the gas-phase silylation SiH2I2 + Si2Cl6 → SiH2ISiCl3 + SiCl3I; ωB97X-D3(BJ); r(Si–I) of the reacting bond in the first reactant: 2.41 Å; Mayer bond order of the first reactant's reacting silicon–iodine bond: 1.18; Hirshfeld partial charge on the Si atom of the first reactant: 0.24 e; length of the reacting Si–Si bond in the second reactant: 2.31 Å; Mayer bond order (MBO) of the second reactant's reacting Si–Si bond: 0.90; Hirshfeld charge q(Si) at the reaction centre of the second reactant: 0.24 e
protolytic elimination of H2 from SiH2IN(CH3)2 + HI to form SiHI2N(CH3)2 in the gas phase; ωB97X-D3(BJ); r_Si–I (new bond in product 1): 2.41 Å; Mayer bond order (MBO) of the newly formed Si–I bond in the first product: 1.16; partial atomic charge (Hirshfeld) on Si in product 1: 0.29 e; H–H bond distance (new bond, second product): 0.76 Å; Mayer bond index for the second product's new H-H bond: 1.00